Computed values

[LAK on r²SCAN geometries] amorphous indium-zinc oxide (1:3 In:Zn), Zn atom (bonded to 4 O; 2.32 Å from the defect) at interstitial H (charge +1; as a hydroxyl; nearest metals Zn at 2.3 Å, Zn at 2.4 Å, In at 2.6 Å, In at 2.8 Å and In at 2.9 Å) (remark: such values missed their lab check; a learned potential made the glass): ⁶⁷Zn quadrupolar coupling constant C_Q = 17.7 MHz